Formula & Case & Functional & Shortest bond from adsorbate O to surface Ir [Å] & Shortest bond from adsorbate C to surface Ir [Å] & O-C bond length within the adsorbate [Å] & C-C bond length within the adsorbate [Å] & C-F bond length within the adsorbate [Å] \\
\hline
CF3CO adsorbed on Ir(111) precovered with 2.9 I per nm² & 1.03 nm² cell & rev-vdW-DF2 & 2.07 & 2.12 & 1.33 & 1.54 & 1.36 \\